[r²SCAN+U] Fe3BO6 (Pnma): energy of formation = -1.95 eV/atom
[r²SCAN] phi-Mn3Al10: energy of formation = -0.21 eV/atom